DFT results

With r2SCAN, we obtain for substitutional cadmium on the zinc site (6-fold site) in Zn4NiY (P-6m2) (on 1 of 24 sublattice sites) a substitution energy E_sub of 0.59 eV.